Calculated properties

tetragonal Pt₃Au₁₂Ag [No. 123], Ga-on-Au substitution (GaAu) (site 4 of 5), 1/24 substitution by r2SCAN => electronic density of states near the Fermi level (within about 0.4 eV) 0.278 states/eV per atom
orthorhombic SrPdNiGa₅ [No. 44] by HSE12s => theoretical VBM–CBM gap 0.00 eV
Bi2In2GaSbSe9 [Cm] by rev-vdW-DF2 => volume per atom 26.7 Å3/atom
triclinic LaO₂ [No. 2] by r2SCAN => cell length a 3.950 Å, unit-cell edge length b 6.022 Å, cell length c 6.982 Å, theoretical density 5.827 g cm⁻³, average distance from each atom to its closest neighbor 2.157 Å, closest atom–atom distance 1.369 Å
tetragonal Mn₂Fe₂Co [No. 139] by r2SCAN => cell length a 2.806 Å, cell length c 14.35 Å
rhombohedral In₃Se₄ [No. 166], Sr-on-In substitution (SrIn) (3-fold site), 1/12 substitution by TM (remark: doubtful: it includes the strain energy of another functional's geometry) => substitutional energy -2.21 eV
Rb2TeO2F4, (110) film, about 10 Å thick ({10-10} on the underlying hexagonal axes) by HSE06 => EA 2.11 eV
trigonal Cd₂Zn₆S₅Se₃ [No. 156], neutral S on the Se site (SSe) (next to 4 Cd), pure-element reservoirs, 48-atom supercell by r2SCAN => formation enthalpy -0.32 eV